[r2SCAN+DMFT at 600 K with a fixed double counting, paramagnetic, with an assumed rate for phonons] FeTe [#194], double counting: fixed, bands: r2scan, kelvin: 600: resistivity at 600 K by DMFT = 146 μΩ cm
[r2SCAN+DMFT at 600 K with a fixed double counting, paramagnetic, with an assumed rate for phonons] Ho3Mn2Ni7 [#166], double counting: fixed, bands: r2scan, kelvin: 600: resistivity at 600 K by DMFT = 139 μΩ cm, Seebeck coefficient at 600 K by DMFT = 7 μV/K